copper (Cu) [Fm3̄m], Mg impurity on the (111) surface, stepped (557) surface, unreconstructed, close-packed {100}-faceted steps, 12.4 Å terraces, atomic Mg adsorbed at fcc terrace sites 7.6 Å apart parallel to the step
functional: PBEsol
remark: not checked against measurements; on a coarse k-mesh
energy above the most favorable adatom position on the terrace: 0.00 eV